Calculated properties

formula	symmetry	case	functional	remark	result
amorphous ternary oxide containing indium and zinc in a mole ratio of 1 to 2	-	O atom (bonded to 1 In and 3 Zn; 2.88 Å from the defect) at interstitial H (charge -1; as H on metal; nearest metals Zn at 1.6 Å, In at 2.3 Å, In at 2.5 Å, Zn at 2.8 Å and In at 3.1 Å)	LAK on r²SCAN geometries	such values missed their lab check; a learned potential made the glass; the structure isn't a minimum in HSE06; usually not the lowest form at this charge; includes a lasting rearrangement of the glass	¹⁷O quadrupole coupling constant (C_Q) 2.30 MHz
amorphous SiO$_2$ network averaging 1/6 OH group per Si atom (model stoichiometry Si$_{36}$O$_{75}$H$_6$)	-	one CO2 molecule, one cell, at the bottleneck, ring composition Si10O10, d(center–nearest atom, pristine glass) = 1.91 Å, contact d$_{min}$ = 2.18 Å (O···H)	r²SCAN on r²SCAN+rVV10 geometries	not checked against measurements; the glass is a bond-switching model	permeation activation energy E$_P$ (maximum along the most favorable pathway through the glass, measured from the free gas) 1.26 eV; percolation barrier for diffusion through the glass, measured from the deepest site 1.32 eV
amorphous Si3N4 with 4.3 NH2 and 4.3 NH per nm²	-	reaction N-[C2H6ClSi]* + MoCl5 → N-MoCl4* + [C2H6ClSi]Cl at a full inhibitor layer of dichlorodimethylsilane (bound by SiMe2Cl2 + H* → SiC2H6Cl* + HCl; 2.6 per nm²), less one molecule per cell,, 1.16 nm² cell, gas at 10 Pa	transition-state theory on HSE06-D3(BJ)//r²SCAN+rVV10	not checked against measurements; a structure isn't fully relaxed; from a constrained structure, not a true saddle; its edge-sharing tetrahedra may be unusually reactive; one patch of a glass that a learned potential made; the slab has a lower form; with estimated vibrations	log10 of the forward rate constant from the adsorbed state (s⁻¹) at 400 °C -21.3
the gas-phase reaction Te(vinyl)Cl → TeCl + vinyl	-	-	a collision-limit estimate on CCSD(T)//PBE0-D3(BJ)	not checked against measurements; spin-orbit coupling is treated only roughly	upper limit of log10 k∞ (k∞ in s⁻¹) at 200 °C -10.3; upper limit of log10 k∞ (k∞ in s⁻¹) at 300 °C -5.3; upper limit of log10 k∞ (k∞ in s⁻¹) at 400 °C -1.9
cubic Y2O3	Ia-3	interstitial O, charge 0, atom: Y with 7 O at 2.21 to 2.36 Å, 2.2 Å from the defect	HSE06 ΔSCF on r²SCAN geometries	such values missed their lab check, which had only other elements	Y 3d core-level shift relative to the same site in the perfect crystal -0.20 eV; Y 3d binding energy minus its site-averaged value in the defect-free lattice -0.23 eV
amorphous InGaZnO4	-	In atom (bonded to 6 O; 3.95 Å from the defect) at an O vacancy holding one H (charge +1; as H on metal; the missing O was bonded to 2 Ga and 1 Zn; nearest metals Ga at 1.8 Å, Zn at 1.8 Å, Ga at 2.9 Å, Zn at 3.8 Å and Ga at 3.9 Å)	r2SCAN meta-GGA	such values missed their lab check, which had only other elements; a learned potential made the glass	¹¹⁵In NMR quadrupolar coupling parameter C_Q -257 MHz; quadrupolar asymmetry parameter η$_Q$ 0.73
tricarbonyl(2,3-dimethylbutadiene)ruthenium adsorbed on bare monoclinic WO3(001)	-	0.92 intact molecules per nm²	r²SCAN+rVV10	-	adsorbate net charge from Bader analysis 0.05 e; vacuum energy level shift on adsorption -0.97 eV
gaseous ZnH(SiMe3)	-	name: hydrido(trimethylsilyl)zinc	ωB97M-V without VV10//ωB97X-D3(BJ)	not checked against measurements	isotropic static electronic polarizability 14.4 Å^3
low-cristobalite SiO$_2$ (101) facet terminated by single silanols at 4.9/nm²	-	F atom (bonded to Ti; accepting an H bond from O; one of 4 alike) of intact adsorbed TiF4, coverage = 0.61/nm2	r²SCAN on r²SCAN+rVV10 geometries	-	initial-state Bader charge of F (no core hole) -0.67 e; net Bader charge of the core-ionized fluorine atom, core-hole charge included 0.03 e; ΔN$_{Bader}$ of the adsorbate (core-hole state minus ground state, overestimates charge transfer) 0.12; initial-state ΔBE(F 1s) range across like atoms (max − min) 0.21 eV
amorphous In-Zn oxide (In:Zn = 1:3)	-	O atom (bonded to 3 In and 1 Zn; 2.65 Å from the defect) at interstitial H (charge +1; as a hydroxyl; nearest metals Zn at 2.4 Å, Zn at 2.4 Å, Zn at 2.4 Å, In at 2.5 Å and In at 2.7 Å)	r2SCAN meta-GGA	not checked against measurements; a learned potential made the glass; without the cell's charged background, about 0.2 eV higher per unit of positive charge; with the core hole its sign may differ	ΔE$_B$(O 1s, initial state) with respect to the pristine-film O average 0.40 eV; initial-state O 1s core-level binding energy shift relative to the same atom in the defect-free structure 0.10 eV
bare (0001)-oriented ruthenium surface	-	N atom (in C8H24N4Ta; bonded to 2 C and Ta, and to Ru of the surface; N-C 1.46 Å, N-Ta 2.32 Å, N-surface Ru 2.15 Å) of reacted Ta(NMe2)5 (split into C8H24N4Ta (on Ru) and C2H6N (on Ru)), coverage = 0.99/nm2	r²SCAN+rVV10	other products may be lower	z coordinate relative to the highest non-hydrogen atom of the slab without adsorbate 2.2 Å
hydroxylated monoclinic ZrO$_2$(-111) facet bearing 4.5 bridging OH groups per square nanometer	-	reaction O-[C5H13O2Si]* + Hf(NMe2)4 → O-Hf(NMe2)3* + [C5H13O2Si]NMe2* (Hf(NMe2)4 = tetrakis(dimethylamido)hafnium) at a full inhibitor layer of trimethoxy(propyl)silane (bound by Si(nPr)(OMe)3 + H* → SiC5H13O2* + CH4O; 2.3 per nm²), less one molecule per cell,, cell footprint 1.33 nm²	ωB97M-V//r²SCAN+rVV10	not checked against measurements	ΔE$_{rxn}$ (separated reactants → adsorbed products) -0.50 eV
O-loss channel forming RuO⁻ in DEA to gaseous RuO$_2$	-	-	ωB97M-V//ωB97X-D3(BJ)	not checked against measurements	minimum energy thermochemically required for the reaction at 0 K 3.91 eV
Cl/GaAs(110) with 3.0 Cl atoms nm⁻² adsorbed on the originally clean surface	-	removal of one surface atom as AsCl3(g), simulation cell with a 1.35 nm² cross-section parallel to the surface	r²SCAN+rVV10	not checked against measurements; a rebuilt layer, which a real surface needn't reach; an upper bound	energy cost of removal at the easiest site found, with any ligands abstracted from the surface 5.35 eV
C$_2$H$_5$* → C$_2$H$_4$* + H* on Co/Si-terminated CoSi(100)	-	-	r²SCAN+rVV10//rev-vdW-DF2	the same calculation in rev-vdW-DF2 missed its lab check; the slab's lower magnetic state isn't used	forward activation barrier from the adsorbed reactant 0.70 eV
Si–N bond-breaking reaction between OH⁻ and a cluster mimicking silicon nitride (SiH(OH)$_2$-NHSiH$_3$) under aqueous conditions	-	3 added explicit waters, c(etchant) = 1 mol/L, along the associative path	PBE0-D3(BJ)/SMD//B3LYP-D4	this method missed its lab check; the change with temperature is unreliable; ωB97M-V's Si-N barriers are far below those from measured etch rates	log10 of the Eyring rate constant per bond (s⁻¹) at 80 °C and 1 M etchant 4.9
tmm adsorbed on Mo(111)	-	tmm: trimethylenemethane	rev-vdW-DF2	this method missed its lab check	E$_{form}$ using CH$_4$ gas and H$_2$ gas as references 2.23 eV
the reaction Ta(NH)I4* → TaI4* + NH* on N-terminated ε-TaN(10-11)	-	-	harmonic transition-state theory on optB88-vdW//rev-vdW-DF2	the same calculation in rev-vdW-DF2 missed its lab check on barriers	200 °C forward rate constant, log10(k/s⁻¹) 0.3; 300 °C forward rate constant, log10(k/s⁻¹) 2.4; 400 °C forward rate constant, log10(k/s⁻¹) 3.9; lg(k$_{rev}$/s⁻¹) at 300 °C, site-normalised, unit coverages 0.6
gaseous Mo(NtBu)2H2	-	name: bis(tert-butylimido)dihydridomolybdenum	ωB97M-V//ωB97X-D3(BJ)	-	N 2p character of the orbital vacated on vertical ionization 68 %; C 2p character of the orbital vacated on vertical ionization 13 %; Mo 4d character of the orbital vacated on vertical ionization 9 %; rms radius of the hole orbital for vertical ionization 2.2 Å
Ta at the coincidence interface of Cu(111) with Si-terminated 3C-SiC(111)	-	one solute atom per 0.72 nm², matched at 13:9 surface cells, rotated by 13.9°, SiC strained by -1.4% and -1.4%	r2SCAN meta-GGA	this method missed its lab check; an idealized interface, with no sites tried inside the SiC; the conductor would break within itself first	Rice-Wang ΔW$_{sep}$ per solute, solute retained on the cleaved Cu surface (< 0 embrittling) 0.79 eV; solute-induced change in work of separation, with the solute on the Cu side after fracture 0.18 J m⁻²
gas-phase dissociative ionization e⁻ + ZrCp(NH2)3 → ZrCp(NH2)2⁺ + NH2 + 2 e⁻	-	-	r²SCAN-D4//ωB97X-D3(BJ)	not checked against measurements	minimum energy thermochemically required for the reaction at 0 K 9.46 eV
the reaction 2 IrAl(s) + Ir(CH2CHCH2)(CO)3(g) → Al2O3(s) + 3 Ir(s) + 19/4 C(s) + 5/4 CH4(g)	-	-	RPBE//rev-vdW-DF2	this method missed its lab check, putting depositions too far uphill	ZPE-uncorrected reaction energy (electronic energies only) -6.90 eV; free energy of reaction, ΔG$_r$, at 200 °C and a partial pressure of 1 bar for each gas -6.10 eV; free energy of reaction, ΔG$_r$, at 300 °C and a partial pressure of 1 bar for each gas -5.93 eV; free energy of reaction, ΔG$_r$, at 400 °C and a partial pressure of 1 bar for each gas -5.76 eV
wurtzite zinc(II) oxide	P6$_3$mc	$\mathrm{Ga_{Zn}}$, net charge +1 e	r2SCAN meta-GGA	-	Ga-O bond length (4 nearest O atoms) 1.87 Å; radial force constant k$_r$ between Ga and each of its 4 nearest O neighbours 11.0 eV/Å²
Al2Ca	Fd-3m	randomly placed Al vacancies, 5.9 per 100 lattice sites, or 9% of the Al sites	LDA on PBEsol geometries	-	density of states at the Fermi level 0.54 states/(eV atom)
gas-phase ion-pair formation e⁻ + Zr(NH2)3(NMe2) → Zr(NH2)3⁺ + NMe2⁻ + e⁻	-	-	ωB97M-V//ωB97X-D3(BJ)	not checked against measurements	minimum energy thermochemically required for the reaction at 0 K 8.98 eV
AlN(10-10) surface with one terminal Al-F bond per top-layer Al and one terminal N-H bond per top-layer N	-	etch step *AlF + *NH + HF(g) + H2O(g) → *AlF-F + *NH-H + H2O(g) (HF splitting its H-F bond over AlF and NH, with H2O as the proton's relay), computational cell spanning 0.93 nm² in the surface plane	transition-state theory on r²SCAN+rVV10	not checked against measurements; the products lie above the transition state	decadic logarithm of the barrier-crossing rate constant in s⁻¹ from the adsorbed state at 25 °C -11.7; decadic logarithm of the barrier-crossing rate constant in s⁻¹ from the adsorbed state at 250 °C -1.9; decadic logarithm of the barrier-crossing rate constant in s⁻¹ from the adsorbed state at 600 °C 3.3
reaction RuCl2Br2(g) → RuClBr2(g) + Cl(g)	-	-	B2GP-PLYP-D3(BJ)//ωB97X-D3(BJ)	not checked against measurements	BDE at 0 K 2.74 eV
Cu (111), bare	-	phenol adsorbed, 0.88 nm² surface unit cell, gas-phase pressure of 10 Pa	transition-state theory on r²SCAN+rVV10	-	log10 of the equilibrium fractional coverage by the intact molecule at 250 °C, ignoring reactions -3.6
F on O's site in amorphous Ga-Zn oxide (Ga:Zn = 1:5)	-	at an O site originally bonded to Ga at 1.87 Å, Zn at 2.02 Å, Zn at 2.03 Å, Zn at 2.12 Å, Fermi level at the conduction band minimum, against ½F2 and ½O2	HSE06 (relaxed in HSE06)	a learned potential made the glass; not checked against measurements; one site in one model	E$_f$ (q = +1) -0.40 eV
polar orthorhombic (Pca21) HfO$_2$ with Si on 6.25% of the cation sites	-	film orientation (001), biaxial strain -2%, alloy model: one Hf$_{30}$Si$_2$O$_{64}$ SQS, domain state: single, tensor axes: 1 = long axis, 3 = P direction from the fluorite reference	DFT-LDA	not checked against measurements	effective d$_{33}$ of a film clamped by its substrate, along the film normal -2.25 pm/V
clean W(110) vs. a-Si$_3$N$_4$ bearing 4.3 NH$_2$/nm² and 4.3 NH/nm²	-	initial uptake of tetrakis(dimethylamido)molybdenum after the inhibitor aniline (100 Pa; a full layer wherever it stays), at 10 Pa precursor	transition-state theory on optB88-vdW//r²SCAN+rVV10 (no better than guessing on published processes)	r2SCAN+rVV10 missed its lab check on sticking probabilities; first steps on ideal surfaces, not a film's selectivity; one patch of a glass that a learned potential made; the reference surface relaxed to a lower form; the slab has a lower form; this approach missed its lab check on selectivity; uptake on W(110) may be too high	log10 of the relative uptake rate on W(110) versus Si$_3$N$_4$ at 150 °C -1.9; log10 of the relative uptake rate on W(110) versus Si$_3$N$_4$ at 250 °C -2.2; log10 of the relative uptake rate on W(110) versus Si$_3$N$_4$ at 350 °C -2.4
amorphous phase of In-Ga-Zn-O with 1:3:6 cation stoichiometry	-	O atom (bonded to 2 Ga and 1 Zn at 1.84 to 2.02 Å), undefected host, quenched structure no. 3	r²SCAN with semicore states	such values missed their lab check; a learned potential made the glass	¹⁷O quadrupole coupling constant (C_Q) 5.43 MHz